Simulation summary

DFT-LDA predicts that NbW₃Se₈ [Pmm2] has a mean density of states in a window of roughly ±0.4 eV centred on E_F of 0.259 states/eV per atom.
GGA-PBE predicts that LiC [Immm] ((001) biaxial strain, ε = +1%) has a m_h* (harmonic average over directions) of 1.898 m0, an energy relative to the unstrained structure of 0.889 meV atom⁻¹ and a ⟨σ_∥⟩ (tension positive) of 1.190 GPa.
GGA-PBEsol gives Ta₅WC₆ [C2/m] a formation enthalpy of -0.53 eV atom⁻¹.
HSE06+D3(BJ)-ATM predicts that Ga₂PN [P4̄m2] (at 8 GPa) has a calculated direct gap E_g,dir of 0.362 eV.
GGA-PBEsol gives T2-phase NaNbO₃ a relative energy vs. the Pm3̄m polymorph of -13.24 meV atom⁻¹.
GGA-PBEsol predicts that GaAl4As5 [R3m] (-0.5% biaxial strain in the (11-20) plane) has a lattice constant a of 4.003 Å, a lattice parameter c of 48.91 Å, a ρ of 4.036 g/cm³, an average nearest-neighbor distance ⟨d_NN⟩ of 2.449 Å, a minimum first-shell distance around As of 2.446 Å and a maximum first-shell bond length around arsenic of 2.456 Å.
r2SCAN+rVV10 gives HgPbS₂ [P6̄m2] a calculated E_g of 0.00 eV.
GGA-PBE gives Zn4S3Se [P3m1] (+2% biaxial strain in the (0001) plane) a lattice constant a of 3.978 Å, a lattice parameter c of 25.23 Å, a ρ of 4.194 g/cm³, an average nearest-neighbor distance ⟨d_NN⟩ of 2.380 Å, a minimum first-shell distance around S of 2.357 Å and a maximum first-shell bond length around sulfur of 2.410 Å.
PBE0@PBE predicts that CaSnO₂ [P4mm] has a calculated direct gap E_g,dir of 3.066 eV.
GGA-PBEsol gives PtPdNi₂ [C2/m] (uniaxially strained by +2% along [100]) a net magnetization of 0.50 μ_B/atom.
GGA-PBE predicts that Na₂LiS₃ [Amm2] has a lattice constant a of 5.245 Å, a lattice parameter b of 12.94 Å, a lattice parameter c of 7.468 Å, a ρ of 1.954 g/cm³, an average nearest-neighbor distance ⟨d_NN⟩ of 2.472 Å and a minimum first-shell distance around S of 2.115 Å.
PBE+D3(BJ) predicts that MgBr₂ [P3̄m1] (in the MgCl₂ lattice) has a lowest zone-centre optic mode frequency (negative when imaginary) of 114.4 cm-1 and an average high-frequency dielectric constant of 3.946.
GGA-PBEsol predicts that Mg₂SnSe₃ [Immm] (in the Mg₂SnS₃ lattice) (remark: doubtful: the gap is so narrow that the bands may be inverted) has a m_h* (harmonic average over directions) of 0.151 m0.
rSCAN gives ordered GaTe₀.₅Se₀.₅ [R3m] a m_h* (harmonic average over directions) of 0.296 m0.
GGA-PBE gives TiCrO₃ [R3̄] a V/N of 10.2 Å³ per atom.
GGA-PBE predicts that CuInW₂O₈ [P2] (+2% [001] uniaxial strain, lateral dimensions fixed) has a calculated E_g of 0.53 eV.
MACE-MPA-0 (machine-learned potential) predicts that ZrGeSi₂O₈ [Imm2] has a lowest zone-centre optic mode frequency (negative when imaginary) of -205.7 cm-1.
MS2 predicts that ordered InSe₀.₂₅S₀.₇₅ [Pm] ([001]–[010] shear strain: +2.4%) (remark: doubtful: the k-points may have missed a band edge, or a crossing of bands) has a m_e* of 0.35 m0.
GGA-PBEsol gives HfMoO₅ [C2/m] a minimum first-shell distance around Mo of 1.774 Å and a maximum first-shell bond length around molybdenum of 2.012 Å.
optB88-vdW predicts that Sc₆InN₇ [R3̄m] has a m_h* (harmonic average over directions) of 0.394 m0.
HSE predicts that ordered Cs₀.₅Rb₀.₅GeCl₃ [Pm] (uniaxially strained by +1.6% along [100]) has a calculated E_g of 4.68 eV.
r2SCAN+rVV10 gives ordered In₀.₅Ga₀.₅S [R3m] a V/N of 23.8 Å³ per atom.
GGA-PBE predicts that V₃Co₃AsP [C2] has a net magnetization of 0.13 μ_B/atom.
GGA-PBE gives ordered Hf₀.₂₅Ti₀.₇₅Si [Pmmm] a V/N of 15.4 Å³ per atom.
GGA-PBEsol gives BeZnSeTe [P3m1] ((0001) biaxial strain, ε_∥ = +3%, ε_⊥ = 0) a m_h* (harmonic average over directions) of 0.289 m0, an energy relative to the unstrained structure of 15.32 meV atom⁻¹ and a ⟨σ_∥⟩ (tension positive) of 3.666 GPa.
GGA-PBEsol predicts that HfTi3N4 [C2/m] (+2.4% biaxial strain in the (100) plane) has a mean density of states in a window of roughly ±0.4 eV centred on E_F of 0.405 states/eV per atom, an energy relative to the unstrained structure of 18.36 meV atom⁻¹ and a ⟨σ_∥⟩ (tension positive) of 12.14 GPa.
GGA-PBE predicts that Sr₂Hg₄CdTl [R3̄m] has an elastic constant C33 of 43.40 GPa and an elastic constant C44 of 5.51 GPa.
PET-MAD-S 1.6 (machine-learned potential) gives a 2D sheet of WSeS (uniaxial strain ε_xx = +0.75%, x ∥ shortest lattice vector) an energy relative to the unstrained structure of 0.652 meV atom⁻¹ and an in-plane uniaxial stress (+ tensile, − compressive) of 0.925 N/m.
RPBE gives ordered In₀.₅Ga₁.₅O₃ [Cm] a m_h* (harmonic average over directions) of 3.232 m0.
GGA-PBEsol gives AsGaB₂N₄ [Pm] a calculated E_g of 0.00 eV.
PBEsol0 gives alpha-Mg₃Sb₂ (uniaxially strained by -0.8% along [0001]) a calculated direct gap E_g,dir of 2.231 eV.
r2SCAN+rVV10 gives ordered K₀.₅Li₀.₅TaO₃ [Pmm2] (remark: doubtful) a m_h* (harmonic average over directions) of 1.653 m0.